Computed values

crystal	space group	method	CIELAB lightness L*	redness (a*)	colour coordinate b*	CIELAB chroma
Mg4Rh2Ag	R-3m	DFT (r2SCAN)	83	0.00	6	6
MgSc5S6	C2/m	DFT (r2SCAN)	80	-4	66	66
DyAu2Al2	P4/nmm, tetragonal	DFT (r2SCAN)	76	8	4	9
Rh4Zn2SnSi	P4/mmm, tetragonal	DFT (r2SCAN)	75	2	0.00	2